According to r²SCAN, In 3d core electrons in indium bismuthide (InBi) in P4/nmm (reference: indium, in space group 139) has a binding energy with respect to EF of 443.84 eV, a core-level binding energy shift of -0.06 eV, a core-level shift in the initial-state approximation of -0.15 eV and a final-state part of the XPS binding energy shift of 0.09 eV. According to HSE, Y 3d5/2 core electrons in diyttrium carbide electride in R-3m has a binding energy with respect to EF of 154.62 eV. According to r²SCAN, Ir 4f core electrons in Cu3Au-type TaIr3 (reference: iridium, in space group 225) has a binding energy with respect to EF of 60.54 eV, a core-level binding energy shift of -0.26 eV, a core-level shift in the initial-state approximation of -0.45 eV and a final-state part of the XPS binding energy shift of 0.19 eV. At the r²SCAN level, Ti 2p core electrons in C15 TiCo2 (reference: titanium, in space group 194) shows a binding energy with respect to EF of 454.22 eV, a core-level binding energy shift of 0.42 eV, a core-level shift in the initial-state approximation of 0.47 eV and a final-state part of the XPS binding energy shift of -0.04 eV. According to HSE, Ta 4f7/2 core electrons in La3Ta2N6 in I4/mmm has a binding energy with respect to EF of 23.85 eV. At the r²SCAN level, O 1s core electrons in cubic perovskite SrNbO3 (reference: IrO2, in space group 136) shows a binding energy with respect to EF of 531.10 eV, a core-level binding energy shift of 1.10 eV, a core-level shift in the initial-state approximation of 0.51 eV and a final-state part of the XPS binding energy shift of 0.58 eV. According to HSE, Ga 2p3/2 core electrons in fluorite-type AuGa2 has a binding energy with respect to EF of 1113.91 eV. According to HSE, Pd 3d5/2 core electrons in LaPd2Si2 in I4/mmm has a binding energy with respect to EF of 334.32 eV. According to r²SCAN, the P 2p core level of Pt5GaP in P4/mmm (reference: CoP, in space group 62) has a binding energy with respect to EF of 130.71 eV, a core-level binding energy shift of 1.21 eV, a core-level shift in the initial-state approximation of 0.94 eV and a final-state part of the XPS binding energy shift of 0.27 eV. At the r²SCAN level, Ta 4f core electrons in C40 tantalum disilicide in P6422 (reference: tantalum, in space group 229) shows a binding energy with respect to EF of 22.42 eV, a core-level binding energy shift of 0.82 eV, a core-level shift in the initial-state approximation of 0.68 eV and a final-state part of the XPS binding energy shift of 0.14 eV. According to HSE, Zr 3d5/2 core electrons in hexagonal zirconium monophosphide has a binding energy with respect to EF of 178.75 eV. According to r²SCAN, Pd 3d core electrons in YPd in Cmcm (reference: palladium, in space group 225) has a binding energy with respect to EF of 336.62 eV, a core-level binding energy shift of 1.54 eV, a core-level shift in the initial-state approximation of 0.82 eV and a final-state part of the XPS binding energy shift of 0.71 eV. According to r²SCAN, Hf 4f core electrons in Hf3Te2 in I4/mmm (reference: hafnium, in space group 194) has a binding energy with respect to EF of 14.24 eV, a core-level binding energy shift of 0.04 eV, a core-level shift in the initial-state approximation of 0.09 eV and a final-state part of the XPS binding energy shift of -0.05 eV. According to r²SCAN, Mn 2p core electrons in B20 manganese monosilicide in P213 (reference: ferromagnetic MnP, in space group 62) has a binding energy with respect to EF of 638.45 eV, a core-level binding energy shift of -0.25 eV, a core-level shift in the initial-state approximation of -0.47 eV and a final-state part of the XPS binding energy shift of 0.22 eV. According to r²SCAN, the W 4f core level of WAl4 in Cm (reference: tungsten, in space group 229) has a binding energy with respect to EF of 30.20 eV, a core-level binding energy shift of -1.20 eV, a core-level shift in the initial-state approximation of -1.04 eV and a final-state part of the XPS binding energy shift of -0.16 eV. At the r²SCAN level, Ge 3d core electrons in A15 Cr3Ge (reference: germanium, in space group 227) shows a binding energy with respect to EF of 28.84 eV, a core-level binding energy shift of -0.52 eV, a core-level shift in the initial-state approximation of -0.24 eV and a final-state part of the XPS binding energy shift of -0.28 eV.